r2SCAN with spin–orbit coupling predicts that positive charge carriers (holes) in BiO₆SbSr (P-31c) (remark: The holes are so heavy that they may hop rather than move in bands, which the calculation assumes) has a thermopower S with 1e+18 carriers/cm³ at 900 K of 865 μV K⁻¹, a thermopower S with 1e+19 carriers/cm³ at 900 K of 666 μV K⁻¹, a thermopower S with 1e+20 carriers/cm³ at 900 K of 468 μV K⁻¹ and a thermopower S with 1e+21 carriers/cm³ at 900 K of 271 μV K⁻¹.

r2SCAN+U and HSE06 gives Mn₃O₄ (I4₁/amd) a strongest IR peak position of 485 cm^-1, an absolute infrared intensity of the most intense band of 2524 km/mol, a total IR intensity of 4615 km/mol and a highest LO frequency of the IR-active modes of 705 cm^-1.

r2SCAN+rVV10 predicts that Ca4MgTe5 (R-3m) has a root-mean-square displacement of Ca along one axis at 0 K of 0.054 Å, a root-mean-square displacement of Mg along one axis at 0 K of 0.069 Å and a root-mean-square displacement of Te along one axis at 0 K of 0.040 Å.

HSE06 with spin–orbit coupling predicts that Hg2ZnTe3 (Cc) has an intrinsic conductivity per relaxation time σ/τ at 300 K along the least conductive axis of 0.00068 ×10¹⁸ per Ω m s, an intrinsic conductivity per relaxation time σ/τ at 600 K along the least conductive axis of 0.067 ×10¹⁸ per Ω m s and an intrinsic conductivity per relaxation time σ/τ at 900 K along the least conductive axis of 0.37 ×10¹⁸ per Ω m s.

HSE06 with spin–orbit coupling gives CB electrons in Ge₃La₄ (I-43d) a thermopower S with 1e+18 carriers/cm³ at 300 K of -27 μV K⁻¹, a thermopower S with 1e+19 carriers/cm³ at 300 K of -47 μV K⁻¹, a thermopower S with 1e+20 carriers/cm³ at 300 K of -75 μV K⁻¹ and a thermopower S with 1e+21 carriers/cm³ at 300 K of -54 μV K⁻¹.

r2SCAN gives B₄BaO₁₂Sb₂ (C2/c) a vibrational Helmholtz energy A_vib at 50 K of 102 meV/atom, a vibrational Helmholtz energy A_vib at 100 K of 101 meV/atom, a vibrational Helmholtz energy A_vib at 200 K of 93 meV/atom, a vibrational Helmholtz energy A_vib at 298 K of 80 meV/atom, a vibrational Helmholtz energy A_vib at 600 K of 10 meV/atom and a vibrational Helmholtz energy A_vib at 1000 K of -132 meV/atom.

r2SCAN+U and HSE06 gives CoMn₂O₉Sr₄ (P1) (remark: signs depend on the cell's orientation) a piezo coefficient d21 of -0.1 pC/N, a piezo coefficient d22 of 2.1 pC/N, a piezo coefficient d23 of -2.0 pC/N, a piezo coefficient d24 of -2.3 pC/N, a piezo coefficient d25 of -4.7 pC/N and a piezo coefficient d26 of 1.9 pC/N.

r2SCAN predicts that the XPS Ru 3d signal of CoRu (Pmma) (reference: ruthenium, in space group 194) has a binding energy below the Fermi energy of 279.83 eV, a XPS binding energy shift of -0.17 eV, an initial-state BE shift of -0.10 eV and a relaxation contribution to the binding energy shift of -0.07 eV.

r2SCAN gives CeHf₃O₈ (P-1) an avg. on-site spring constant k of Ce of 329 N/m, an avg. on-site spring constant k of Hf of 337 N/m and an avg. on-site spring constant k of O of 202 N/m.

HSE06 predicts that K2GeSe3 (P-1) has a high-frequency dielectric constant of 4.06, a refraction index of 2.01, a refractive index anisotropy (Δn) of 0.143, a reflectivity below the band gap of 0.113 and an electronic polarizability volume of 22.2 Å³ per formula unit.

r2SCAN+U with spin–orbit coupling predicts that CB electrons in Ba₂Ni₃O₈ (C2/m) (remark: The undoped crystal's own electrons and holes change the coefficient by 10 μV/K or more up to 10¹⁸ per cm³ at 600 K and up to 10¹⁹ at 900 K, and the second set's often at heavier doping and lower temperature too. Those values hang on the gap, and on giving electrons and holes the same relaxation time. HSE06 gives these bands a gap of 2.23 eV) has a maximum PF/τ at 300 K of 13 ×10¹⁰ W/(m K² s), a maximum PF/τ at 600 K of 24 ×10¹⁰ W/(m K² s) and a maximum PF/τ at 900 K of 27 ×10¹⁰ W/(m K² s).

r2SCAN predicts that Er3GaS6 (Cmc21) (remark: signs depend on the cell's orientation) has a r33 (electronic contribution) of 1.07 pm/V, a r23 (electronic contribution) of -0.86 pm/V, a r42 (electronic contribution) of -0.82 pm/V, a r13 (electronic contribution) of -0.64 pm/V and a r51 (electronic contribution) of -0.63 pm/V.

r2SCAN+rVV10 predicts that ordered InAs₀.₈₇₅P₀.₁₂₅ (F-43m) has a root-mean-square displacement of In along one axis at 0 K of 0.042 Å, a root-mean-square displacement of As along one axis at 0 K of 0.043 Å and a root-mean-square displacement of P along one axis at 0 K of 0.050 Å.

r2SCAN with spin–orbit coupling predicts that positive charge carriers (holes) in NASICON-type AgO₁₂P₃Sn₂ (remark: The holes are so heavy that they may hop rather than move in bands, which the calculation assumes) has a thermopower S with 1e+18 carriers/cm³ at 900 K of 796 μV K⁻¹, a thermopower S with 1e+19 carriers/cm³ at 900 K of 597 μV K⁻¹, a thermopower S with 1e+20 carriers/cm³ at 900 K of 398 μV K⁻¹ and a thermopower S with 1e+21 carriers/cm³ at 900 K of 198 μV K⁻¹.

r2SCAN gives PrP₃O₉·3H₂O (P-6) (remark: signs depend on the cell's orientation) a r22^ion of 0.62 pm/V and a r11^ion of 0.34 pm/V.

r2SCAN predicts that AlHoNi (P-62m) has a temperature coefficient of resistance (TCR) at 300 K of 0.36 % per K, a resistivity ρ at T = 77 K of 7.0 μΩ·cm, a 300 K resistivity of a 8 nm line along the most conductive of the three axes of 28 μΩ·cm, a 300 K current-weighted mean free path of conduction electrons of 3.4 nm, a transport relaxation time τtr (Drude model, 300 K) of 7.1 fs and an electronic thermal conductivity from the Wiedemann–Franz law at 300 K of 18 W/mK.